Computed values

We ran r2SCAN on a neutral Ag vacancy in Ag4Cu (C2/m) (30-atom cell) and found that its mean outward shift of the defect site's first shell of neighbours is -0.037 Å and its largest shift of a host atom is 0.154 Å.